Simulation summary

Si5S6 (C2/m), +1.6% uniaxial strain along [100]
functional: HSE06
density of states N(E) averaged over approximately EF ± 0.4 eV: 0.232 states/eV per atom

Mn₂RuSn (F4̄3m, cubic), spins up-down-up-down
functional: r2SCAN
density of states N(E) averaged over approximately EF ± 0.4 eV: 0.585 states/eV per atom
maximum local spin moment: 3.843 μB

Sc₄CoRu₃C₈ (I4̄2m, tetragonal), at 3 GPa
functional: HSE06
density of states N(E) averaged over approximately EF ± 0.4 eV: 0.326 states/eV per atom

W5Si3 (I4/mcm), +1.6% biaxial strain in the (110) plane
functional: HSE06
density of states N(E) averaged over approximately EF ± 0.4 eV: 0.464 states/eV per atom
E(ε) − E(0): 12.02 meV atom⁻¹
average in-plane stress (σxx + σyy)/2 (tensile > 0): 8.060 GPa